Calculated properties

PBEsol + Landauer transport run on CsCl-type RuAl(110)/7.9 O atoms per nm²/CsCl-type RuAl(110) junction, listed from the bottom up, close-packed rows parallel (remark: the same calculation in r2SCAN missed its lab check on sharp joins of pure metals; an idealized interface; its magnetic state is unsure) finished: specific resistance of the spin-up channel = 3.77 fΩ m², specific resistance, ↓ spin channel only = 3.77 fΩ m²
rev-vdW-DF2 run on SiBr3I adsorbate on the Si termination of hexagonal MoSi2(10-11) (remark: this method missed its lab check) finished: adsorbate binding energy (negative = attractive) = -0.61 eV, E_f (vs. HBr(g), SiH4(g), HI(g), H2(g)) = -3.52 eV
r²SCAN ΔSCF on r²SCAN+rVV10 geometries run on clean m-ZrO2(-111), surface Zr atom (bonded to 6 O, and to N of the adsorbate; 1.0 Å below the adsorbate-free surface's top heavy atom) beside intact adsorbed SiMe2(NMe2)2, coverage 0.75 per nm² (remark: its lab check passed, but had no case like this; less sure for a transition metal in a compound) finished: Zr 3d5/2 relative binding energy (substrate line set to zero) = 0.16 eV, Zr 3d5/2 XPS shift due to initial-state effects, measured from the substrate's own peak = 0.19 eV, final-state contribution to the Zr 3d5/2 core-level shift relative to the substrate peak = -0.03 eV
r²SCAN on HSE06 geometries run on 4H-silicon carbide, substitutional boron impurity at the carbon site next to a substitutional boron impurity at the silicon site (BC–BSi), 4H polytype, charge -1, spin 1/2, on the hexagonal site of Si and the quasi-cubic site of C, about Cs symmetry, nucleus: Si with 4 C at 1.88 to 1.90 Å, 4.65 Å from the atom with the most spin, mean of 2 alike (remark: the isotropic part lacks core polarization) finished: ²⁹Si Fermi contact term = -24.2 MHz, anisotropic ²⁹Si hyperfine constant b (A∥ = a + 2b) = -3.85 MHz
r²SCAN-D4//ωB97X-D3(BJ) run on gaseous GaOI, name: iodooxogallium (remark: not checked against measurements; probably a little low, as the bonds to iodine come out too short) finished: vertical electron affinity (VEA) = 0.93 eV, first VDE of the corresponding monoanion = 2.92 eV
transition-state theory on HSE06-D3(BJ)//r²SCAN+rVV10 run on NH2/NH-terminated amorphous Si3N4 (4.3 NH2/nm², 4.3 NH/nm²), reaction [C5H9O2]* + Mo(CO)6 → [C5H9O2]Mo(CO)5* + CO at a full inhibitor layer of pivalic acid (bound by tBuCOOH + NH2* → C5H9O2* + NH3; 3.4 per nm²), 1.16 nm² cell, gas at 10 Pa (remark: not checked against measurements; from a constrained structure, not a true saddle; its edge-sharing tetrahedra may be unusually reactive; one patch of a glass that a learned potential made; the slab has a lower form; with estimated vibrations) finished: Ea(from adsorbed state, 250 °C) in the Arrhenius rate law = 1.82 eV, log k (base 10, k in s⁻¹) for the surface reaction from the adsorbed state at 250 °C = -5.3, log10(k_rev/s⁻¹) at 250 °C = 12.5, log10 of the probability of reaction per gas-surface collision at 250 °C = -19.0
B3LYP-D4/C-PCM with no outer waters run on aqueous [NiCl(OH)(H2O)4], octahedral, triplet finished: r(O–H) for the most positive H = 0.971 Å, zero-point energy = 290.0 kJ/mol, coordination number of Ni = 6
r²SCAN-D4//ωB97X-D3(BJ) run on gas-phase reaction HfI4 + CH3OH → Hf(CH3O)I3 + HI (remark: the same calculation in ωB97M-V missed its lab check on activation energies) finished: activation enthalpy ΔH‡ at 298 K for the singlet pathway from isolated reactants = -4.8 kJ/mol
r²SCAN+rVV10 run on bare Si(100) slab with p(2×2) dimer buckling, surface Si atom (bonded to 3 Si, and to O of the adsorbate; 0.4 Å below the adsorbate-free surface's top heavy atom) beside reacted W(CO)6 (split into C5O5W (on Si) and CO (on Si)), coverage 0.85 per nm² (remark: other products may be lower) finished: smallest bond length d(Si–Si) = 2.36 Å, largest bond length d(Si–Si) = 2.42 Å, surface–adsorbate Si–O bond length = 1.90 Å
r²SCAN+rVV10 on rescaled PBEsol geometries run on copper (Fm-3m), [001]-oriented step edge on the (110) face, unreconstructed, one layer high, from the vicinal (320) surface with terraces 6.3 Å wide (remark: this method missed its lab check) finished: step energy per repeat unit along the edge = 171 meV, formation energy per unit length of step edge = 47.8 meV/Å
HSE06 hybrid DFT run on rutile SnO2 (P42/mnm), Al on Sn's site next to F on O's site, in its lowest form at each charge (remark: not checked against measurements) finished: relaxation volume in charge state 0 = -6.7 Å3, strain derivative of the formation energy in charge state 0 under tensile biaxial strain in the (001) plane = 69 meV/%, strain coefficient of the formation energy for uniaxial stress along [100], tension positive, charge state q = 0 = 14 meV/%
PBEsol on r²SCAN+rVV10 geometries run on MFM capacitor of o-phase (Pca21) Hf0.5Zr0.5O2 (001) with its NbN(001) top and bottom electrodes shorted, 8 cation planes thick, ordered alloy, rock-salt NbN strained to fit the film, abrupt single-domain model, polarization counted from cubic fluorite (remark: the same calculation in r2SCAN+rVV10 missed its lab check; the electrode is strained by up to 6.6%; includes any change in the interface's bonding) finished: switching-induced shift of the electron injection barrier (P away from minus toward the electrode) = 0.73 eV